MnRuCo2Pt2Ni2 in P4/mmm by PBE => heat of formation 0.0 eV per atom
orthorhombic NbCrO₄ in Imm2, No. 44 by PBEsol => heat of formation -2.3 eV per atom
wurtzite ZnS in P6₃mc, No. 186, hexagonal wurtzite as starting point by LDA => heat of formation -0.9 eV per atom [lab value: ZnS (sphalerite, F-43m): formation enthalpy = -204.1 kJ/mol]
tetragonal Sn₂O in I4₁/amd, No. 141 by PBEsol => heat of formation -0.6 eV per atom